When phosphorus incorporated on the sulfur sublattice (PS) in TiNb3S6 [P6_322] (1 of 24 replaced) is calculated with GGA-PBEsol, the near-Fermi-level density of states (DOS, window half-width ≈ 0.4 eV) is 0.331 states/eV per atom, the spin polarization around the Fermi energy is 54.93 %, the total spin moment per cell is 3.06 μ_B and the largest local spin magnetic moment μ_spin is 0.717 μ_B. When neutral argon at an interstitial site (Ar_{i}) in Y6P5As [C2/m] (cell size N_atoms = 36) is calculated with r²SCAN+D3(BJ)-ATM, the near-Fermi-level density of states (DOS, window half-width ≈ 0.4 eV) is 0.080 states/eV per atom. We ran SG4 on antimony incorporated on the germanium sublattice (SbGe) in Cu2GeSSe2 [Cm] (1 of 5 replaced) and found that its near-Fermi-level density of states (DOS, window half-width ≈ 0.4 eV) is 0.297 states/eV per atom. We ran LAK on Pt5TlAs [P4/mmm] and found that its near-Fermi-level density of states (DOS, window half-width ≈ 0.4 eV) is 0.216 states/eV per atom.